Calculated properties

| Compound | Symmetry | Case | Functional | Electron effective mass [m_0] |
|---|---|---|---|---|
| NaH3SeO5 | Cc | - | DFT (PBEsol) | 0.66 |
| 2H-GaS | - | 2D form, number of layers: 2 | r2SCAN+D3(BJ)-ATM | 0.51 |